## low-density a-InGaZnO4 (ρ = 5.53 g/cm³), Ga atom (bonded to 4 O; 3.00 Å from the defect) at an O vacancy holding two H (charge 0; as two H on metals; the missing O was bonded to 2 In and 2 Zn; nearest metals In at 2.0 Å, Zn at 2.2 Å, In at 2.3 Å, Zn at 2.5 Å and Zn at 3.5 Å)
r2SCAN meta-GGA results
remark: such values missed their lab check; a learned potential made the glass
⁷¹Ga quadrupole coupling C_Q (eQV_zz/h): 15.0 MHz
EFG tensor asymmetry: 0.85